Calculated properties

At the DD-r2SCANH+SOC level, zinc-blende SiC shows a theoretical energy gap of 2.6 eV. Experiment gives it a band gap of 2.2 eV (3C, 298 K).

At the PET-MAD-S 1.6 (machine-learned potential) level, Al₄CuPtTi₂ in Amm2, no. 38 shows a min. optical phonon freq. at Γ (imag. as negative) of 108.1 cm^-1.

At the r2SCAN+rVV10 level, RuW₃ in Fm3̄m, no. 225 (with the lattice vectors of Nb₃Ru) shows a theoretical energy gap of 0.0 eV.

According to r2SCAN-L, 2H-WS₂ has a theoretical energy gap of 1.1 eV. Measurements on it find a band gap of 1.3 eV (approximate).

At the AM05 level, GaPd₃ in Pm3̄m, no. 221 shows a D(E) averaged from about 0.2 eV below to about 0.2 eV above E_F of 0.886 states/eV per atom and a mean Fermi velocity ⟨v_F⟩ of 3.281 10⁵ m/s.

At the HSE06 level, Ni₄Cr in I4/m, no. 87 (with the lattice vectors of MoNi₄) shows a theoretical energy gap of 0.0 eV.

According to SCAN0, ScAl2N3 in Imm2 has a theoretical minimum vertical band gap of 4.745 eV.

According to PBEsol, NaHgSe in C2/m (remark: doubtful) has a static ε_r of 12.

According to BLYP, AgLa₂ in I4/mmm, no. 139 has an average volume per atom of 33 Å³ per atom.

According to r²SCAN, InGd₂CaS in P4/mmm, no. 123 (remark: not the ground state) has a formation energy from the elements of -1.0 eV per atom.

At the LDA level, TaW3CN3 in Pmm2 (on the lattice of VW3CN3) shows a D(E) averaged from about 0.2 eV below to about 0.2 eV above E_F of 0.340 states/eV per atom.

According to r²SCAN, wurtzite InSb (shear strain of +1.8% between the [11̄00] and [0001] directions) has a min. optical phonon freq. at Γ (imag. as negative) of 31.53 cm^-1.

According to HSE06, Pb2FeNbO6 in P4/mmm has an average volume per atom of 13 Å³ per atom.

At the WC level, GaCuCa₂ in Fm3̄m, no. 225 (remark: without LO-TO splitting) shows an ω_max(Γ) of 210 cm^-1.

According to PBEsol, AuSnAs in P3m1 has a min. optical phonon freq. at Γ (imag. as negative) of 96.77 cm^-1.

At the rSCAN level, InBPSb in R3m, no. 160 (remark: doubtful: it includes the strain energy of another functional's geometry) shows a formation energy from the elements of 0.0 eV per atom.